First-principles data

Formula & Space group & Case & Method & Result \\
\hline
MgSe2 & Pnnm & neutral Se-on-Mg antisite, 24-atom cell, Se-rich & r2SCAN meta-GGA & formation energy E_f 1.8 eV \\
(001) Ac2Cu2O5 surface & C2/m, No. 12 & film 9.8 angstroms in thickness & HSE06 hybrid DFT & work function 2.2 eV \\
Fr2HCl & R-3m, No. 166 & - & HSE06 hybrid DFT & effective mass of electrons 0.45 m_e \\
CdZn3S2Te2 & P-4m2, No. 115 & As substitutional on S (As_S), substituted fraction x = 1/8 & rVV10 & calculated largest energy gap near the Fermi level 0.676 eV; calculated HOMO-LUMO gap 0.000 eV \\
Ag3Te & C2/m, No. 12 & neutral Te self-interstitial (Te_i), supercell of 32 atoms & DFT (PBEsol) & largest host-atom relaxation distance 1.438 Å \\
YbMgSn & P31m, No. 157 & neutral missing Sn atom (v_Sn) (next to 3 Mg and 6 Yb), 27-atom supercell, referenced to the pure elements & PET-OMat-S (machine-learned potential) & formation energy E_f 2.5 eV \\
Hf2Ta3 & C2/m & (001) surface, 14.5 Å film & r2SCAN+rVV10+SOC & average DOS within approximately ±0.2 eV of the Fermi level 1.146 states/eV per atom \\
InGa3Al8As12 & Cm, No. 8 & - & GFN1-xTB (tight binding) & arithmetic mean of the Voigt and Reuss shear moduli 26.33 GPa; Young's modulus E in the Hill approximation 69.61 GPa; highest zone-center phonon frequency of the computed cell 355.7 cm^-1; ΔH_mix relative to InAl2As3 (Imm2) and GaAl2As3 (Imm2) -14.70 meV per atom; Poisson's ratio (Voigt–Reuss–Hill average) 0.322; Vickers hardness HV from an empirical formula 3.976 GPa \\
Tl2AlF5 & I4mm, No. 107 & - & HSE06 hybrid DFT & calculated bandgap energy 5.6 eV \\
CoPt2Rh12 & I4/m, No. 87 & - & HSE12s & average DOS within approximately ±0.4 eV of the Fermi level 0.559 states/eV per atom; spin polarization near the Fermi level -63.07 %; largest single-site spin moment (m_max) 2.496 μ_B \\
SrAg2GaS4 & - & (100)-oriented film, about 10 Å thick, orientation given in the ordered crystal's axes, with tellurium in place of the outermost sulfur & mBEEF & work function 6.0 eV \\
BiSb2GaSe6 & - & two-dimensional structure & DFT (PBEsol) & CBM depth below vacuum 4.8 eV \\
Hf4BC3 & Pm-3m, No. 221 & neutral missing Hf atom (v_Hf) (next to 6 C), supercell of 32 atoms & DFT (PBEsol) & average DOS within approximately ±0.4 eV of the Fermi level 0.346 states/eV per atom \\
Cu2Sn3 & - & (0001)-oriented film, approx. thickness 13 Å, Sb instead of the outermost Sn & r2SCAN meta-GGA & average DOS within approximately ±0.2 eV of the Fermi level 0.383 states/eV per atom \\
SrRuP & P4/nmm, No. 129 & neutral missing P atom (v_P), supercell of 24 atoms & DFT (PBEsol) & average DOS within approximately ±0.4 eV of the Fermi level 0.679 states/eV per atom \\
(100) InAl2P2Sb surface & Imm2, No. 44 & film 12.3 angstroms in thickness & DFT-LDA & CBM depth below vacuum 4.5 eV \\